PuH3 [P63/mmc], La substituting for Pu, 1 in 6 by PBEsol => DOS near EF (about ±0.4 eV) 1.100 states/eV per atom, spin polarization near EF 96.46 %, total spin magnetic moment of the cell 24.77 μ_B, largest local magnetic moment (spin contribution) 3.988 μ_B
Pt6CuSb [P4/mmm, No. 123], Zn at the Pt position (Zn_Pt) (next to 4 Cu and 8 Pt), on 1 of 24 sublattice sites by SOGGA => DOS near EF (about ±0.4 eV) 0.708 states/eV per atom
CaPd4Ga6 [P-6m2, No. 187], Au at the Pd position (Au_Pd) (9-fold site), on 1 of 12 sublattice sites by r2SCAN+rVV10 => DOS near EF (about ±0.4 eV) 0.326 states/eV per atom
Ti3Pt2Ga [P4/mmm, No. 123], neutral Pt vacancy (V_Pt), 24-atom supercell by PBEsol => DOS near EF (about ±0.4 eV) 0.980 states/eV per atom
Zr6FeSb2 [P31m] by r2SCAN+SOC => DOS near EF (about ±0.4 eV) 0.911 states/eV per atom
NiZnAs [F-43m, No. 216], Ag at the Ni position (Ag_Ni), on 1 of 8 sublattice sites by HISS => DOS near EF (about ±0.4 eV) 0.281 states/eV per atom
BaAuZnIn [R3m, No. 160], Hg at the In position (Hg_In), on 1 of 8 sublattice sites by HSE06 => DOS near EF (about ±0.4 eV) 0.542 states/eV per atom
HgSnBi2 [Fm-3m, No. 225], Al at the Sn position (Al_Sn), on 1 of 8 sublattice sites by optPBE-vdW => DOS near EF (about ±0.4 eV) 0.620 states/eV per atom
Ir4MgCd2Si [Amm2, No. 38] by HSE12s => DOS near EF (about ±0.4 eV) 0.241 states/eV per atom, formation energy referenced to the I4/mmm phases of Ir4Cd3Si and Ir4Mg3Si -12.64 meV atom⁻¹
Ba2Pt2Ga3Pb [P1] by r²SCAN => DOS near EF (about ±0.4 eV) 0.494 states/eV per atom
CaPtIn5 [P4/mmm, No. 123], Ge at the In position (Ge_In) (11-fold site), on 1 of 20 sublattice sites by PBEsol => DOS near EF (about ±0.4 eV) 0.366 states/eV per atom
Pt5NiAl9 [P3m1], neutral Al vacancy (site 8 of 9), 45-atom cell by r2SCAN+rVV10 => DOS near EF (about ±0.4 eV) 0.244 states/eV per atom